Computed values

With HSE06-D3(BJ)//r2SCAN+rVV10, we obtain for the etch step (*O)SiF3 + F(g) → *O• + SiF4(g) (F• breaking the last Si-O back bond, from the Si side; once the site has reacted with 2 HF) on amorphous SiO₂ with 4.1×10¹⁴ F atoms/cm² (bonded neighbors of one Si in the initial state: F (1.56 Å), F (1.57 Å), F (1.57 Å), O (1.60 Å), lateral cell area 1.45 nm²) (remark: this method missed its lab check on barriers; no saddle was found; one patch of a glass that a learned potential made; one site of one small amorphous model; semilocal DFT tends to lower or remove radicals' barriers; the surface is metastable, as it has a lower form) an overall activation energy with desorption included, taken as the largest climb from any state to a later one of 0.43 eV.
With r2SCAN molecular dynamics, we obtain for the recoil ejection of O from the surface of hydroxylated m-HfO₂(1̄11) (2.3 terminal + 2.3 bridging OH nm⁻²) (PKA: O with 3 O–Hf bonds to the surface, depth from topmost atom: 1.75 Å, E_PKA = 10.97 eV, direction: outward normal, cell: 1.31 nm², temperature: 0 K, one trajectory) an increase in potential energy at t = 54.88 fs of 9.25 eV and an increase in potential energy at t = 66.88 fs of 9.45 eV.
Calculations on an ordered monolayer of the carboxylic acid C19H38O2 (R-COOH → RCOO* + ½ H2, R = octadecyl) on pristine TiN(100) (2-molecule cell, 3.2 molecules/nm²) with r2SCAN+rVV10 on rev-vdW-DF2 geometries (remark: not checked against measurements) yield a ΔE_rxn per molecule (vs uncoated surface + gas, negative if favourable) of -3.87 eV and a work function of the surface without the monolayer of 2.79 eV.
With r2SCAN molecular dynamics, we obtain for the recoil ejection of Ge from the surface of Ge(111) surface with every top-layer atom capped by a single H (out-of-plane outward kick to Ge, recoil energy 11.12 eV, surface bonds 4 Ge-Ge, 2.34 Å below the highest atom, 1.25 nm² cell, T 0 K, one MD run) an increase in potential energy at t = 9.72 fs of 1.00 eV, an increase in potential energy at t = 20.49 fs of 1.97 eV, an increase in potential energy at t = 29.98 fs of 2.46 eV, an increase in potential energy at t = 41.74 fs of 3.22 eV, an increase in potential energy at t = 54.09 fs of 4.13 eV and an increase in potential energy at t = 65.04 fs of 5.20 eV.
With optB88-vdW on rev-vdW-DF2 geometries, we obtain for an ordered monolayer of the amine C10H6F17N (R-NH2 → RNH2*, R = 1H,1H,2H,2H-perfluorodecyl) on bare Cu(110) surface (1-molecule cell, 2.79 molecules/nm²) (remark: not checked against measurements; a thicker slab binds a little more weakly) a ΔE_rxn per molecule (vs uncoated surface + gas, negative if favourable) of -2.04 eV.
With PBE0-D3(BJ)/SMD//B3LYP-D4, we obtain for the aqueous cleavage of the Ge-Ge bond of GeH-Ge at a corner of a ten-atom cage cut from germanium and capped with H, as on a (111) face (a cluster model of germanium) by water (extra explicit H2O: 3, medium: pure water, mechanism: direct with no adduct) (remark: this method missed its lab check; rough, as its top isn't a saddle; ωB97M-V's barriers for Ge and SiGe are far above those from measured etch rates) a free energy of activation ΔG_act (25 °C, max. rise from reactants or any prior minimum) of 168.7 kJ/mol and a log₁₀(k_TST/s⁻¹) per bond (pure H₂O, 25 °C) of -16.8.
Calculations on W_Ga-H complex near the a-HfO₂/a-InGaZnO₄ interface (6.1 Å from interface 1 on the amorphous InGaZnO₄ side) with DFT-r2SCAN (remark: one site in one model; this method missed its lab check) yield a bond length O-H (q = +4) of 0.979 Å, a harmonic O-H stretch wavenumber, charge state +4 of 3517 1/cm, an anharmonic ν(O-H), q = +4 of 3300 1/cm, a harmonic O-D bond-stretching wavenumber, charge state q = +4 of 2561 1/cm and an O-D stretch frequency including anharmonicity, defect charge +4 of 2446 1/cm.
With r2SCAN ΔSCF on r2SCAN+rVV10 geometries, we obtain for a Si atom (in ClH2Si; bonded to 2 H and Cl, and to 2 O of the surface) of the adsorbed product of the step O-H* + SiH2Cl2 → O-SiH2Cl* + HCl on hydroxylated monoclinic ZrO₂(1̄11) surface (4.5 bridging OH/nm²) (surface coverage 0.75 nm⁻²) (remark: not checked against measurements; the product may have lower forms) a Si 2p3/2 CLS (reference: Si bonded to 2 H and 2 Cl in SiH₂Cl₂ gas) of -2.69 eV, an initial-state contribution to the Si 2p3/2 core-level shift relative to Si bonded to 2 H and 2 Cl in gas-phase SiH₂Cl₂ of -1.18 eV and a Si 2p3/2 binding energy shift due to final-state effects (reference: Si attached to 2 H and 2 Cl in an isolated SiH₂Cl₂ molecule) of -1.51 eV.